Calculated properties

amorphous indium gallium zinc oxide with an atomic ratio of In:Ga:Zn = 1:1:4, O atom (bonded to 1 Ga and 2 Zn; 2.82 Å from the defect) at interstitial H (charge +1; as a hydroxyl; nearest metals Zn at 2.4 Å, Zn at 2.4 Å, Zn at 2.4 Å, Zn at 2.6 Å and In at 2.7 Å) by LAK on r2SCAN geometries (remark: such values missed their lab check; a learned potential made the glass; includes a lasting rearrangement of the glass) => quadrupole coupling C_Q of ¹⁷O 4.58 MHz
hexagonal BN, complex formed by O replacing N and C replacing N, at the measured lattice, charge +1, spin 1/2, about Cs symmetry, nucleus: C with 3 B at 1.49 to 1.52 Å, part of the defect and with the most spin by r2SCAN on HSE06 geometries => net spin on the atom (in its Voronoi cell) 0.575 electrons
pristine Ta-terminated θ-TaN (0001) surface, ordered monolayer of the phosphonic acid C8H19O3P (R-PO(OH)2 → RPO3H* + ½ H2, R = octyl), coverage 4.48 molecules nm⁻², 1 per surface cell by rev-vdW-DF2 (remark: not checked against measurements; the uncoated surface has a lower, rebuilt form) => reaction energy per molecule (from the uncoated surface and the gas, negative if favourable) -3.69 eV, reaction energy per area (from the uncoated surface and the gas, negative if favourable) -16.5 eV/nm²
m-HfO<sub>2</sub>, complex formed by W replacing Hf and C replacing O, charge -1, spin 1/2, on the O site with 4 Hf at a mean 2.20 Å, about C1 symmetry, nucleus: Hf with 6 O at 2.04 to 2.27 Å and 1 C at 2.26 Å, 3.24 Å from the atom with the most spin by PBEsol on HSE06 geometries => net spin on the atom (in its Voronoi cell) -0.004 electrons
CoCl<sub>2</sub>(TMEDA)/SiH<sub>2</sub>Cl<sub>2</sub> thermal ALD process for CoSi<sub>2</sub> on CoSi<sub>2</sub>(110) with mixed Co/Si termination, doses: 10 Pa for 2 s then 100 Pa for 10 s, with 5 s purges, tmeda: tetramethylethylenediamine by a mean-field microkinetic model on r2SCAN+rVV10//rev-vdW-DF2 (worse than guessing on published processes) (remark: this model missed its lab check; growth from the precursor alone may be false; the model has no sink for the precursor's carbon, so any that stays limits growth; some by-products' volatility is assumed; saturation is unsure, as dense layers rebuild the surface; self-limited growth, with solid C favoured; not yet steady) => net Co growth per cycle (300 °C) 0.38 atoms/nm², net Si growth per cycle (300 °C) 0.75 atoms/nm²
In<sub>2</sub>O<sub>3</sub> with an amorphous structure, O atom (bonded to 4 In; 3.82 Å from the defect) at interstitial H (charge -1; as a hydroxyl; nearest metals In at 2.6 Å, In at 2.7 Å, In at 2.7 Å, In at 2.7 Å and In at 2.9 Å) by HSE06 on r2SCAN geometries (remark: such values missed their lab check; a learned potential made the glass; it may ionize in a larger cell; metals trap two of the electrons, and in HSE06 such forms are almost never as stable as charge +1) => quadrupole coupling C_Q of ¹⁷O -1.03 MHz
ZrO<sub>2</sub> (polar orthorhombic, Pca2_1) with Sr on 3.12% of cation sites and O-site vacancies of which 1.56% of O sites are compensating and 1.56% uncompensated, fully relaxed (zero stress), one Zr<sub>31</sub>SrO<sub>62</sub> SQS realization, single ferroelectric domain, Voigt axes 1 ∥ long lattice vector and 3 ∥ P counted from fluorite by r2SCAN+rVV10 (remark: not checked against measurements) => piezoelectric constant d33 -3.3 pm/V, piezoelectric constant d31 -1.2 pm/V, piezoelectric constant d32 -3.6 pm/V, piezoelectric constant d15 -2.3 pm/V, piezoelectric constant d24 8.3 pm/V, piezoelectric constant d33,f of a clamped film (along c) -4.88 pm/V
an N vacancy with added 2 H near the interface of Si3N4 on the polar faces of GaN, 1.4 Å into the GaN from interface 1, the Ga face, (0001), of GaN against Si3N4 by r2SCAN meta-GGA (remark: one site in one model; one charge is only metastable; its depth differs with its charge; the same calculation in HSE06 missed its lab check) => transition level above valence band of GaN (+1/0) 2.89 eV, transition level above valence band of GaN (+1/-1) 2.83 eV, transition level above valence band of GaN (0/-1) 2.77 eV